Computed values

CdZn3Se2Te2 in R3m, +2.25% uniaxial strain along [11-20] by GGA-PBEsol (remark: without LO-TO splitting) -> top zone-centre optical mode 221 cm⁻¹
tetragonal tantalum silicide Ta₂Si in I4/mcm by r2SCAN meta-GGA (remark: without LO-TO splitting) -> top zone-centre optical mode 437 cm⁻¹